We ran r2SCAN+rVV10 on AgAu3O6 (I41/a, no. 88) and found that its magnetic moment is 0.0 μB per atom. When Cs2Sn2O3 (R-3m, no. 166) is calculated with r2SCAN+rVV10, the magnetic moment is 0.0 μB per atom. When Au2Ga2Sb (I4/mmm, no. 139) is calculated with DFT-r2SCAN, the magnetic moment is 0.0 μB per atom. We ran DFT-r2SCAN on Ca5Sn2As6 (Pbam, no. 55) and found that its magnetic moment is 0.0 μB per atom. We ran DFT-r2SCAN on Cs2AuH (P4/mmm, no. 123) and found that its magnetic moment is 0.0 μB per atom. We ran r2SCAN+rVV10 on Hf2SnN3 (R-3m, no. 166) and found that its magnetic moment is 0.0 μB per atom. When Zr2CuSi4 (Cmcm, no. 63) is calculated with DFT-r2SCAN, the magnetic moment is 0.0 μB per atom. We ran DFT-r2SCAN on Ra2ZnF6 (Fm-3m, no. 225) and found that its magnetic moment is 0.0 μB per atom. We ran r2SCAN+D4 on AgHg2AsI2 (I-42d, no. 122) and found that its magnetic moment is 0.0 μB per atom. When CaPbCu2Te3 (Pnma, no. 62) is calculated with r2SCAN+rVV10, the magnetic moment is 0.0 μB per atom. When KNi2Te3 (R-3m, no. 166) is calculated with r2SCAN+rVV10, the magnetic moment is 0.0 μB per atom. We ran DFT-r2SCAN on cadmium(II) chromate (I41/amd, no. 141) and found that its magnetic moment is 0.0 μB per atom. When CsPtAg (P4/mmm) is calculated with DFT-r2SCAN (remark: the magnetic order is undecided), the magnetic moment is 0.1 μB per atom. We ran DFT-r2SCAN on Na3TbHg2Pb2 (Fmm2) (remark: 4f moments left out) and found that its magnetic moment is 0.0 μB per atom. We ran DFT-r2SCAN on sodium azanide (C2/c, no. 15) and found that its magnetic moment is 0.0 μB per atom. We ran DFT-r2SCAN on Tm2CuNiO6 (R3) (remark: 4f moments left out) and found that its magnetic moment is 0.1 μB per atom.